Calculated properties

Task: estimate the HSEsol result for SrPtSn₂Ge (I4mm).
Answer: calculated band gap 0.00 eV

Task: estimate the HSE06 result for ordered CuIn₀.₅Al₀.₅STe₀.₅Se₀.₅ (P1) (1 + 1 superlattice).
Answer: calculated band gap 1.66 eV

Q: What does PBEsol give for Pb₃SnSe₂S₂ (Pmm2) (1 + 1 superlattice)?
A: The calculated band gap is 0.38 eV.

Task: estimate the r2SCAN result for ordered Hf₀.₅Zr₀.₅N (P6₃/mmc).
Answer: calculated band gap 0.00 eV

Task: estimate the PBEsol result for LaRuAl₃ (Pm3̄m).
Answer: calculated band gap 0.00 eV

Task: estimate the HISS result for SbRh3 (Pm-3m).
Answer: calculated band gap 0.00 eV

Task: estimate the HSE06 result for ScGaInAlN4 (P1) (2 + 2 superlattice) (remark: doubtful: the cells may differ in a second way, such as a distortion that only some of them made, so their differences needn't come from the stated change).
Answer: calculated band gap 3.21 eV

Q: What does HSE06 give for MgZnSbN₃ (Cm) (1 + 1 superlattice)?
A: The calculated band gap is 2.12 eV.

Q: What does SOGGA give for Cs₂AuCuSe₂ (C2/m)?
A: The calculated band gap is 1.49 eV.

Task: estimate the DD-r2SCANH result for PNBrCl (Cm) (1 + 1 superlattice).
Answer: calculated band gap 7.07 eV

Q: What does HSE12 give for ScAgCuIn (F4̄3m)?
A: The calculated band gap is 0.00 eV.

Task: estimate the HSE06 result for ordered SrSbO₂Br₀.₅Cl₀.₅ (Pm) (1 + 1 superlattice).
Answer: calculated band gap 4.43 eV

Q: What does r2SCAN give for CoNiIr4Si4 (P-3m1) (2 + 2 superlattice)?
A: The calculated band gap is 0.00 eV.

Task: estimate the r2SCAN result for Cs₂KCu₃AsP (R3m).
Answer: calculated band gap 1.54 eV

Task: estimate the LDA result for HfVS₄ (P3̄m1).
Answer: calculated band gap 0.00 eV

Task: estimate the HSE06 result for Y₃ZnN (Pm3̄m).
Answer: calculated band gap 0.00 eV